r²SCAN run on MgIn2As2 (P63/mmc, No. 194), (0001) face, 8.6 Å thick finished: average distance from each atom to its closest neighbor = 2.737 angstrom, film thickness (nucleus to nucleus) = 5.774 angstrom, separation of the closest pair of atoms = 2.723 angstrom
r²SCAN run on MgZr2In (I4/mmm, No. 139), (100) face, 10.9 Å thick finished: average distance from each atom to its closest neighbor = 3.067 angstrom, film thickness (nucleus to nucleus) = 8.933 angstrom, separation of the closest pair of atoms = 3.020 angstrom
r²SCAN run on Y5AgIn4 (P4/mmm, No. 123), (110) face, 10.0 Å thick finished: average distance from each atom to its closest neighbor = 3.167 angstrom, film thickness (nucleus to nucleus) = 7.815 angstrom, separation of the closest pair of atoms = 2.946 angstrom
GGA-PBEsol run on TiMn2Ga3, thin (100)-oriented layer, ~8 Å slab cut parallel to {110} of the tetragonal parent structure, with Zn occupying the outermost Ga sites (remark: doubtful) finished: average distance from each atom to its closest neighbor = 2.611 angstrom, height difference Δz between the highest and lowest atoms = 5.789 angstrom, first-neighbor distance from a substitutional site to the film's host atoms = 2.608 angstrom